Calculated properties

Calculations on the Sb-S pair (Sb<sub>Si</sub>–S<sub>Si</sub>) in diamond cubic elemental silicon (charge 0, spin 1/2, about C3v symmetry, nucleus: Si with 4 Si at 2.34 to 2.36 Å, 5.83 Å from the atom with the most spin, mean of 3 alike) with DFT-HSE06 (remark: the cell is far too small for this state; the isotropic part lacks core polarization) yield a smallest-magnitude principal value of the ²⁹Si hyperfine tensor of -19.5 MHz, an intermediate-magnitude principal value of the ²⁹Si hyperfine tensor of -19.7 MHz and a ²⁹Si HF tensor principal value A<sub>ii</sub> (largest in magnitude) of -20.7 MHz. Calculations on the Mg-B pair (Mg<sub>Si</sub>–B<sub>Si</sub>) in 4H-carborundum (4H polytype, charge -2, spin 1/2, on the quasi-cubic site of Si and the quasi-cubic site of Si, about C1 symmetry, nucleus: Si with 4 C at 1.87 to 1.91 Å, 1.88 Å from the atom with the most spin) with DFT-HSE06 (remark: the isotropic part lacks core polarization) yield a smallest-magnitude principal value of the ²⁹Si hyperfine tensor of 28.3 MHz, an intermediate-magnitude principal value of the ²⁹Si hyperfine tensor of 29.8 MHz and a ²⁹Si HF tensor principal value A<sub>ii</sub> (largest in magnitude) of 32.1 MHz.